Calculations on Al2Ga4PSb2As3 (P1) with HSE yield an energy of mixing from Ga4Al2PAs5 and Ga4Al2PSb5 in the R3 structure of 13.78 meV/atom.